{"formula": "ScHfNiSi2", "sg": "C2/m, No. 12", "xc": "r2SCAN", "remark": "metallic, and in good metals electrons carry most of the heat", "B/G": 1.65, "longitudinal speed of sound [km/s]": 6.16, "vt [km/s]": 3.56, "Debye-averaged speed of sound [km/s]": 3.96, "Debye temperature (ΘD) [K]": 471, "κL,min [W m-1 K-1]": 1.2}
{"formula": "Y2Co2In3", "sg": "C2/m, No. 12", "xc": "r2SCAN", "remark": "metallic, and in good metals electrons carry most of the heat", "B/G": 1.95, "longitudinal speed of sound [km/s]": 4.17, "vt [km/s]": 2.30, "Debye-averaged speed of sound [km/s]": 2.56, "Debye temperature (ΘD) [K]": 276, "κL,min [W m-1 K-1]": 0.64}
{"formula": "Ta5Ru6Sb", "sg": "Immm, No. 71", "xc": "r2SCAN", "remark": "metallic, and in good metals electrons carry most of the heat", "B/G": 2.68, "longitudinal speed of sound [km/s]": 5.23, "vt [km/s]": 2.61, "Debye-averaged speed of sound [km/s]": 2.93, "Debye temperature (ΘD) [K]": 348, "κL,min [W m-1 K-1]": 0.92}
{"formula": "CaLaFeTaO6", "sg": "Pc, No. 7", "xc": "r²SCAN+U", "B/G": 2.60, "longitudinal speed of sound [km/s]": 5.93, "vt [km/s]": 2.99, "Debye-averaged speed of sound [km/s]": 3.35, "Debye temperature (ΘD) [K]": 429, "κL,min [W m-1 K-1]": 1.2}
{"formula": "Au4GaSb", "sg": "P-1, No. 2", "xc": "r2SCAN", "remark": "metallic, and in good metals electrons carry most of the heat", "B/G": 7.19, "longitudinal speed of sound [km/s]": 2.79, "vt [km/s]": 0.96, "Debye-averaged speed of sound [km/s]": 1.09, "Debye temperature (ΘD) [K]": 119, "κL,min [W m-1 K-1]": 0.36}
{"formula": "Y2Al3Sn4", "sg": "Cmce, No. 64", "xc": "r2SCAN", "remark": "metallic, and in good metals electrons carry most of the heat", "B/G": 2.31, "longitudinal speed of sound [km/s]": 4.25, "vt [km/s]": 2.23, "Debye-averaged speed of sound [km/s]": 2.49, "Debye temperature (ΘD) [K]": 259, "κL,min [W m-1 K-1]": 0.59}
{"formula": "NiCr3P6Te2O24", "sg": "P1, No. 1", "xc": "r²SCAN+U", "B/G": 1.21, "longitudinal speed of sound [km/s]": 5.63, "vt [km/s]": 3.53, "Debye-averaged speed of sound [km/s]": 3.89, "Debye temperature (ΘD) [K]": 499, "κL,min [W m-1 K-1]": 1.3}
{"formula": "La2YCu9", "sg": "R-3m", "xc": "r2SCAN", "remark": "metallic, and in good metals electrons carry most of the heat", "B/G": 2.88, "longitudinal speed of sound [km/s]": 4.23, "vt [km/s]": 2.06, "Debye-averaged speed of sound [km/s]": 2.31, "Debye temperature (ΘD) [K]": 271, "κL,min [W m-1 K-1]": 0.72}
{"formula": "ZnMnWO6", "sg": "P42nm, No. 102", "xc": "r²SCAN+U", "B/G": 2.20, "longitudinal speed of sound [km/s]": 6.91, "vt [km/s]": 3.68, "Debye-averaged speed of sound [km/s]": 4.11, "Debye temperature (ΘD) [K]": 561, "κL,min [W m-1 K-1]": 1.7}
{"formula": "Y6Si2TeS3", "sg": "C2/m, No. 12", "xc": "r2SCAN", "remark": "metallic, and in good metals electrons carry most of the heat", "B/G": 1.52, "longitudinal speed of sound [km/s]": 5.54, "vt [km/s]": 3.28, "Debye-averaged speed of sound [km/s]": 3.63, "Debye temperature (ΘD) [K]": 375, "κL,min [W m-1 K-1]": 0.81}
{"formula": "LiMg(NH3)2(BH4)3", "sg": "P63/m, No. 176", "xc": "r2SCAN", "B/G": 1.92, "longitudinal speed of sound [km/s]": 5.81, "vt [km/s]": 3.22, "Debye-averaged speed of sound [km/s]": 3.59, "Debye temperature (ΘD) [K]": 529, "κL,min [W m-1 K-1]": 1.7}
{"formula": "Fe6IrGe", "sg": "P4/mmm, No. 123", "xc": "r2SCAN", "remark": "metallic, and in good metals electrons carry most of the heat", "B/G": 2.55, "longitudinal speed of sound [km/s]": 5.03, "vt [km/s]": 2.55, "Debye-averaged speed of sound [km/s]": 2.86, "Debye temperature (ΘD) [K]": 366, "κL,min [W m-1 K-1]": 1.0}
{"formula": "LaIr2SnSb", "sg": "P4/nmm, No. 129", "xc": "r2SCAN", "remark": "metallic, and in good metals electrons carry most of the heat", "B/G": 3.25, "longitudinal speed of sound [km/s]": 4.15, "vt [km/s]": 1.94, "Debye-averaged speed of sound [km/s]": 2.18, "Debye temperature (ΘD) [K]": 233, "κL,min [W m-1 K-1]": 0.57}
{"formula": "NiCr2Se4", "sg": "C2/m, No. 12", "xc": "r2SCAN", "B/G": 1.61, "longitudinal speed of sound [km/s]": 4.58, "vt [km/s]": 2.67, "Debye-averaged speed of sound [km/s]": 2.96, "Debye temperature (ΘD) [K]": 332, "κL,min [W m-1 K-1]": 0.78}
{"formula": "Zr6CON", "sg": "P42nm", "xc": "r2SCAN", "remark": "metallic, and in good metals electrons carry most of the heat", "B/G": 2.84, "longitudinal speed of sound [km/s]": 6.19, "vt [km/s]": 3.03, "Debye-averaged speed of sound [km/s]": 3.40, "Debye temperature (ΘD) [K]": 399, "κL,min [W m-1 K-1]": 1.1}
{"formula": "LaRh2Ge2", "sg": "P4/nmm, No. 129", "xc": "r2SCAN", "remark": "metallic, and in good metals electrons carry most of the heat", "B/G": 2.85, "longitudinal speed of sound [km/s]": 4.85, "vt [km/s]": 2.37, "Debye-averaged speed of sound [km/s]": 2.66, "Debye temperature (ΘD) [K]": 299, "κL,min [W m-1 K-1]": 0.76}
{"formula": "Er2Ni3B6", "sg": "Cmmm", "xc": "r2SCAN", "remark": "metallic, and in good metals electrons carry most of the heat", "B/G": 1.34, "longitudinal speed of sound [km/s]": 6.90, "vt [km/s]": 4.21, "Debye-averaged speed of sound [km/s]": 4.65, "Debye temperature (ΘD) [K]": 638, "κL,min [W m-1 K-1]": 1.8}
{"formula": "Ru2MoSi", "sg": "P4/mmm", "xc": "r2SCAN", "remark": "metallic, and in good metals electrons carry most of the heat", "B/G": 1.92, "longitudinal speed of sound [km/s]": 7.05, "vt [km/s]": 3.90, "Debye-averaged speed of sound [km/s]": 4.35, "Debye temperature (ΘD) [K]": 545, "κL,min [W m-1 K-1]": 1.5}
{"formula": "tetragonal YOF", "xc": "r2SCAN", "B/G": 2.39, "longitudinal speed of sound [km/s]": 6.42, "vt [km/s]": 3.33, "Debye-averaged speed of sound [km/s]": 3.73, "Debye temperature (ΘD) [K]": 468, "κL,min [W m-1 K-1]": 1.3}
{"formula": "AgSn2Sb3", "sg": "Cc, No. 9", "xc": "r²SCAN+rVV10", "remark": "metallic, and in good metals electrons carry most of the heat", "B/G": 2.64, "longitudinal speed of sound [km/s]": 3.47, "vt [km/s]": 1.74, "Debye-averaged speed of sound [km/s]": 1.96, "Debye temperature (ΘD) [K]": 180, "κL,min [W m-1 K-1]": 0.37}
{"formula": "Ti2V3W2", "sg": "R-3m, No. 166", "xc": "r2SCAN", "remark": "metallic, and in good metals electrons carry most of the heat", "B/G": 2.44, "longitudinal speed of sound [km/s]": 5.32, "vt [km/s]": 2.74, "Debye-averaged speed of sound [km/s]": 3.07, "Debye temperature (ΘD) [K]": 369, "κL,min [W m-1 K-1]": 0.98}
{"formula": "Pd7Zn", "sg": "I4/mmm, No. 139", "xc": "r2SCAN", "remark": "metallic, and in good metals electrons carry most of the heat", "B/G": 3.66, "longitudinal speed of sound [km/s]": 4.62, "vt [km/s]": 2.07, "Debye-averaged speed of sound [km/s]": 2.33, "Debye temperature (ΘD) [K]": 283, "κL,min [W m-1 K-1]": 0.81}
{"formula": "Mg2Zn2Al3", "sg": "C2/m", "xc": "r2SCAN", "remark": "metallic, and in good metals electrons carry most of the heat", "B/G": 2.22, "longitudinal speed of sound [km/s]": 5.59, "vt [km/s]": 2.97, "Debye-averaged speed of sound [km/s]": 3.32, "Debye temperature (ΘD) [K]": 379, "κL,min [W m-1 K-1]": 0.94}
{"formula": "Cs2Th(AsO4)2", "sg": "I41/amd, No. 141", "xc": "r2SCAN", "B/G": 2.57, "longitudinal speed of sound [km/s]": 4.56, "vt [km/s]": 2.31, "Debye-averaged speed of sound [km/s]": 2.59, "Debye temperature (ΘD) [K]": 287, "κL,min [W m-1 K-1]": 0.71}
{"formula": "Ba5LaTe6", "sg": "C2/m, No. 12", "xc": "r²SCAN+rVV10", "remark": "metallic, and in good metals electrons carry most of the heat", "B/G": 1.79, "longitudinal speed of sound [km/s]": 3.44, "vt [km/s]": 1.95, "Debye-averaged speed of sound [km/s]": 2.17, "Debye temperature (ΘD) [K]": 187, "κL,min [W m-1 K-1]": 0.34}
{"formula": "Sc3IrC4", "sg": "C2/m", "xc": "r2SCAN", "remark": "metallic, and in good metals electrons carry most of the heat", "B/G": 1.53, "longitudinal speed of sound [km/s]": 7.51, "vt [km/s]": 4.44, "Debye-averaged speed of sound [km/s]": 4.92, "Debye temperature (ΘD) [K]": 646, "κL,min [W m-1 K-1]": 1.8}
{"formula": "Zn2Mn9O13", "sg": "P-1, No. 2", "xc": "r²SCAN+U", "B/G": 2.95, "longitudinal speed of sound [km/s]": 5.87, "vt [km/s]": 2.84, "Debye-averaged speed of sound [km/s]": 3.19, "Debye temperature (ΘD) [K]": 420, "κL,min [W m-1 K-1]": 1.3}
{"formula": "LiGe2N3", "sg": "Cmc21, No. 36", "xc": "r2SCAN", "B/G": 1.44, "longitudinal speed of sound [km/s]": 7.34, "vt [km/s]": 4.41, "Debye-averaged speed of sound [km/s]": 4.88, "Debye temperature (ΘD) [K]": 652, "κL,min [W m-1 K-1]": 1.8}
{"formula": "Ag2P3", "sg": "C2/m, No. 12", "xc": "r2SCAN", "B/G": 3.57, "longitudinal speed of sound [km/s]": 4.42, "vt [km/s]": 2.00, "Debye-averaged speed of sound [km/s]": 2.25, "Debye temperature (ΘD) [K]": 249, "κL,min [W m-1 K-1]": 0.65}
{"formula": "HfZrIr4Zn2", "sg": "P4/mmm", "xc": "r2SCAN", "remark": "metallic, and in good metals electrons carry most of the heat", "B/G": 2.44, "longitudinal speed of sound [km/s]": 4.72, "vt [km/s]": 2.43, "Debye-averaged speed of sound [km/s]": 2.72, "Debye temperature (ΘD) [K]": 325, "κL,min [W m-1 K-1]": 0.86}
{"formula": "SrNiRu2O8", "sg": "C2/m, No. 12", "xc": "r²SCAN+U", "B/G": 1.99, "longitudinal speed of sound [km/s]": 4.01, "vt [km/s]": 2.20, "Debye-averaged speed of sound [km/s]": 2.45, "Debye temperature (ΘD) [K]": 299, "κL,min [W m-1 K-1]": 0.78}
{"formula": "FeCu3", "sg": "P4/mmm", "xc": "r2SCAN", "remark": "metallic, and in good metals electrons carry most of the heat", "B/G": 2.53, "longitudinal speed of sound [km/s]": 5.29, "vt [km/s]": 2.69, "Debye-averaged speed of sound [km/s]": 3.02, "Debye temperature (ΘD) [K]": 396, "κL,min [W m-1 K-1]": 1.2}